Simulation summary

HSE06 gives BaMg(SeO3)2 [P2_1/c] a calculated minimum direct energy gap of 5.36 eV and a calculated band-gap energy (incl. SOC) of 5.28 eV.
PBE0 gives TiSnF6 [Fm-3m] a calculated minimum direct energy gap of 4.94 eV, a crystal density of 2.98 g/cm^3 and an energy relative to competing phases of 18 meV atom⁻¹.